BCuHg2S4 (I-4) / an optimally tuned hybrid (PBE-based, with a spin-orbit correction) / computed optimally tuned hybrid-functional separation between the lowest direct gap and the fundamental gap: 0.00 eV
Rb2SiTe5 (I4/mcm) / an optimally tuned hybrid (PBE-based, with a spin-orbit correction) / computed optimally tuned hybrid-functional separation between the lowest direct gap and the fundamental gap: 0.00 eV
BaGe2P2 (P4_2mc) / an optimally tuned hybrid (PBE-based, with a spin-orbit correction) / computed optimally tuned hybrid-functional separation between the lowest direct gap and the fundamental gap: 0.09 eV
BC4CuN4 (P-43m) / an optimally tuned hybrid (PBE-based, with a spin-orbit correction) / computed optimally tuned hybrid-functional separation between the lowest direct gap and the fundamental gap: 0.13 eV
AgMg2InSe4 (Pmn21) / an optimally tuned hybrid (PBE-based, with a spin-orbit correction) / computed optimally tuned hybrid-functional separation between the lowest direct gap and the fundamental gap: 0.00 eV
GaNbO12P2S (Cc) / an optimally tuned hybrid (PBE-based, with a spin-orbit correction) / computed optimally tuned hybrid-functional separation between the lowest direct gap and the fundamental gap: 0.00 eV
bixbyite O3Y2 / an optimally tuned hybrid (PBE-based, with a spin-orbit correction) / computed optimally tuned hybrid-functional separation between the lowest direct gap and the fundamental gap: 0.02 eV
Ag2CdS3SeSi (Pmn2_1) / an optimally tuned hybrid (PBE-based, with a spin-orbit correction) / computed optimally tuned hybrid-functional separation between the lowest direct gap and the fundamental gap: 0.00 eV
alpha-quartz-type GaAsO4 (P3121) / an optimally tuned hybrid (PBE-based, with a spin-orbit correction) / computed optimally tuned hybrid-functional separation between the lowest direct gap and the fundamental gap: 0.08 eV
BO3Y (Cmcm) / an optimally tuned hybrid (PBE-based, with a spin-orbit correction) / computed optimally tuned hybrid-functional separation between the lowest direct gap and the fundamental gap: 0.04 eV
B2O6Rb3Y (P-3m1) / an optimally tuned hybrid (PBE-based, with a spin-orbit correction) / computed optimally tuned hybrid-functional separation between the lowest direct gap and the fundamental gap: 0.00 eV
BeCN2 (I-4m2) / an optimally tuned hybrid (PBE-based) / computed optimally tuned hybrid-functional separation between the lowest direct gap and the fundamental gap: 0.53 eV / tuned amount of Fock exchange in the short range: 33.8 % / second central moment of the Wannier function used in the tuning procedure: 1.14 Å²
orthorhombic perovskite LaO3Y / an optimally tuned hybrid (PBE-based, with a spin-orbit correction) / computed optimally tuned hybrid-functional separation between the lowest direct gap and the fundamental gap: 0.02 eV
Cu3ScSe3 (R-3) / an optimally tuned hybrid (PBE-based, with a spin-orbit correction) / computed optimally tuned hybrid-functional separation between the lowest direct gap and the fundamental gap: 0.14 eV
BeMgP4Si2 (C2) / an optimally tuned hybrid (PBE-based) / computed optimally tuned hybrid-functional separation between the lowest direct gap and the fundamental gap: 0.00 eV / tuned amount of Fock exchange in the short range: 25.1 % / second central moment of the Wannier function used in the tuning procedure: 2.77 Å²
MgN2Ti (R-3m) / an optimally tuned hybrid (PBE-based) / computed optimally tuned hybrid-functional separation between the lowest direct gap and the fundamental gap: 1.20 eV / tuned amount of Fock exchange in the short range: 14.9 % / second central moment of the Wannier function used in the tuning procedure: 1.75 Å²
Ba2ZnMoO6 (Fm-3m) / an optimally tuned hybrid (PBE-based, with a spin-orbit correction) / computed optimally tuned hybrid-functional separation between the lowest direct gap and the fundamental gap: 0.09 eV
BiCsF6 (R-3) / an optimally tuned hybrid (PBE-based, with a spin-orbit correction) / computed optimally tuned hybrid-functional separation between the lowest direct gap and the fundamental gap: 0.28 eV
CsLiTe2Zn (I-4m2) / an optimally tuned hybrid (PBE-based, with a spin-orbit correction) / computed optimally tuned hybrid-functional separation between the lowest direct gap and the fundamental gap: 0.00 eV
AlCd2CuTe4 (I-42m) / an optimally tuned hybrid (PBE-based, with a spin-orbit correction) / computed optimally tuned hybrid-functional separation between the lowest direct gap and the fundamental gap: 0.00 eV
Cu2S2SeZr (C2/m) / an optimally tuned hybrid (PBE-based, with a spin-orbit correction) / computed optimally tuned hybrid-functional separation between the lowest direct gap and the fundamental gap: 0.28 eV
BaCuFSe (P4/nmm) / an optimally tuned hybrid (PBE-based, with a spin-orbit correction) / computed optimally tuned hybrid-functional separation between the lowest direct gap and the fundamental gap: 0.00 eV
gittinsite (CaO7Si2Zr) / an optimally tuned hybrid (PBE-based, with a spin-orbit correction) / computed optimally tuned hybrid-functional separation between the lowest direct gap and the fundamental gap: 0.00 eV
Cu2O2Pb (C2/c) / an optimally tuned hybrid (PBE-based, with a spin-orbit correction) / computed optimally tuned hybrid-functional separation between the lowest direct gap and the fundamental gap: 0.15 eV